DFT results

With mBEEF, we obtain for tungsten diarsenide in C2/m, No. 12 a mean density of states in a window of roughly ±0.4 eV centred on E_F of 0.384 states/eV per atom.
Calculations on CsKNaP in P-3m1, No. 164 with DFT-HSE06 yield a V/N of 36.8 Å³ per atom.
With DFT-HSE06, we obtain for S substituting for Te (next to 3 Ga) in InGa3Se4Te2 in Cm (16.7% S) a calculated largest eigenvalue gap in the neighborhood of the Fermi level of 1.467 eV and a calculated electronic gap between occupied and empty levels of 1.467 eV.
Calculations on Mg2ScCu in I4/mmm, No. 139 with DFT-PBEsol yield a V/N of 19.2 Å³ per atom.
Calculations on Pt in Fm-3m with DFT-HSE06 yield a mean density of states in a window of roughly ±0.4 eV centred on E_F of 1.239 states/eV per atom.
With DFT-PBEsol, we obtain for the (11-20) surface of Sc2TeSe in P-6m2, No. 187 (slab thickness = 3.9 Å) a work function Φ of 3.82 eV.
With rVV10+U, we obtain for Na2MgCoF6 in R3, No. 146 a magnetic moment of 0.30 μ_B/atom.
Calculations on the (110) surface of V3Ru2 in P4/mmm (4.2 Å film) with DFT-PBEsol yield a mean density of states in a window of roughly ±0.2 eV centred on E_F of 1.375 states/eV per atom.